Computed values

r²SCAN+rVV10 predicts that rhombohedral MgThN2 (space group R-3m) has a net spin moment of 0.0 μB per atom.
r²SCAN+rVV10 predicts that Zn4P2BrCl (space group I-42m) has a net spin moment of 0.0 μB per atom.
r²SCAN gives LiSrLaTeO6 (space group Pc) a net spin moment of 0.0 μB per atom.
r²SCAN gives hexagonal PtTl (space group P63/mmc) a net spin moment of 0.0 μB per atom.
r²SCAN predicts that cubic CsGe (space group P-43n) has a net spin moment of 0.0 μB per atom.
r²SCAN gives HfTa2GeC2 (space group P63/mmc) a net spin moment of 0.0 μB per atom.
r²SCAN+rVV10 gives orthorhombic ZnVF7 (space group Imma) a net spin moment of 0.0 μB per atom.
r²SCAN gives rhombohedral HfTi2VO6 (space group R3) a net spin moment of 0.1 μB per atom.